Computed values

Q: What does r2SCAN give for BaIrB [Cmce]?
A: The Fermi-level density of states is 0.34 per eV per atom.

Task: estimate the r2SCAN result for La3Cu3Si [C2/m].
Answer: Fermi-level density of states 0.66 per eV per atom

Q: What does r2SCAN give for NiSn4 [Fddd]?
A: The Fermi-level density of states is 0.43 per eV per atom.

Task: estimate the r2SCAN result for Ti4AgIn5 [P4/mmm].
Answer: Fermi-level density of states 0.58 per eV per atom

Task: estimate the r2SCAN result for LaNiAl2 [Cmcm].
Answer: Fermi-level density of states 0.51 per eV per atom

Q: What does r2SCAN give for Mg2Pd8As [P4/mmm]?
A: The Fermi-level density of states is 0.51 per eV per atom.

Q: What does r2SCAN give for Ca5Rh2Au2 [Cmce]?
A: The Fermi-level density of states is 0.42 per eV per atom.

Task: estimate the r2SCAN result for LiCo6P4 [P-6m2].
Answer: Fermi-level density of states 0.34 per eV per atom

Task: estimate the r2SCAN result for ZrFeCoSi2 [I-4m2].
Answer: Fermi-level density of states 0.50 per eV per atom

Q: What does r²SCAN+rVV10 give for Cs2RbSnSb2 [Ibam]?
A: The Fermi-level density of states is 0.36 per eV per atom.

Task: estimate the r2SCAN result for Ca3PtGa3 [C2/m].
Answer: Fermi-level density of states 0.62 per eV per atom

Q: What does r2SCAN give for Hf5In2 [C2/m]?
A: The Fermi-level density of states is 0.83 per eV per atom.

Task: estimate the r2SCAN result for Ag4Au5 [I4/mmm].
Answer: Fermi-level density of states 0.28 per eV per atom

Q: What does r2SCAN give for Sc11Mg9Rh4 [Cmmm]?
A: The Fermi-level density of states is 0.79 per eV per atom.

Q: What does r2SCAN give for LaSi10 [P63/mmc]?
A: The Fermi-level density of states is 0.32 per eV per atom.

Q: What does r2SCAN give for Sc3Zn2In3 [P-62m]?
A: The Fermi-level density of states is 0.59 per eV per atom.

Task: estimate the r2SCAN result for YMg4Pd15 [P4/mmm].
Answer: Fermi-level density of states 0.86 per eV per atom

Task: estimate the r²SCAN+rVV10 result for La4RhTe3 [P2/c].
Answer: Fermi-level density of states 0.58 per eV per atom

Q: What does r2SCAN give for HfFeIrSn [F-43m]?
A: The Fermi-level density of states is 0.37 per eV per atom.

Q: What does r2SCAN give for FeAu2 [C2/m]?
A: The Fermi-level density of states is 0.47 per eV per atom.

Task: estimate the r2SCAN result for CaIrAl2 [Cmcm].
Answer: Fermi-level density of states 0.43 per eV per atom

Task: estimate the r2SCAN result for La3Pt5 [C2/m].
Answer: Fermi-level density of states 0.40 per eV per atom

Q: What does r2SCAN give for La4Mg3Ga [P4/mmm]?
A: The Fermi-level density of states is 1.00 per eV per atom.

Task: estimate the r²SCAN+rVV10 result for Ag2CuSnSe3S [Cm].
Answer: Fermi-level density of states 0.57 per eV per atom